Calculated properties

[r2SCAN ΔSCF on r2SCAN+rVV10 geometries] α-cristobalite SiO2(101) with OSiMe3 and OH coverages of 2.4 and 2.4 nm⁻², F atom (bonded to Si of the surface; accepting an H bond from O) of reacted SiF4 (split into CH3F3Si (with CH3 from the slab, with no bond to the surface) and F (on Si)), 0.61 nm⁻² coverage (remark: not checked against measurements; one of several forms of this termination; other products may be lower): F 1s core-level shift with respect to Si-bound F in gaseous SiF4 = -2.91 eV, initial-state part of BE(F 1s) − BE(1s of Si-bonded F in SiF4 gas) = -1.10 eV, F 1s BE shift due to final-state effects, referenced to F bound to Si in SiF4 vapor = -1.81 eV
[r2SCAN ΔSCF] corundum (aluminum(III) oxide), C atom occupying an Al lattice site next to a F atom occupying an O lattice site (C(Al)–F(O)), charge 0, atom: F with 3 Al at 1.84 to 2.09 Å, part of the defect (remark: such values missed their lab check, which had only other elements): ΔEB(F 1s) relative to F_O (q = +1) = -0.73 eV, F 1s BE shift due to initial-state effects, relative to the F-on-O defect at q = +1 = -0.97 eV, final-state component of the F 1s CLS (vs. F_O with q = +1) = 0.24 eV
[HSE06 ΔSCF on r2SCAN geometries] monoclinic zirconium(IV) oxide, C atom occupying an O lattice site next to a F atom occupying an O lattice site (C(O)–F(O)), charge -1, on the O site with 4 Zr at 2.15 to 2.27 Å and the O site with 3 Zr at 2.05 to 2.16 Å, atom: F with 3 Zr at 2.11 to 2.35 Å, 3 O at 2.56 to 2.71 Å and 1 C at 2.61 Å, part of the defect (remark: such values missed their lab check, which had only other elements): ΔEB(F 1s) relative to F_O (q = +1) = -0.87 eV
[r2SCAN ΔSCF on r2SCAN+rVV10 geometries] adsorbate-free Ru(0001), F atom (bonded to W; F-W 1.86 Å) of intact adsorbed WF6, 0.99 nm⁻² coverage (remark: not checked against measurements): F 1s binding energy plus the adsorbate-free surface's work function minus the 1s binding energy of F bonded to W in gaseous WF6 = -4.50 eV, F 1s CLS in the initial-state approximation, relative to F bonded to W in gas-phase WF6, after addition of the adsorbate-free slab's work function = -1.77 eV, F 1s BE shift due to final-state effects, referenced to F bound to W in WF6 vapor (WF of the adsorbate-free surface added to the BE) = -2.73 eV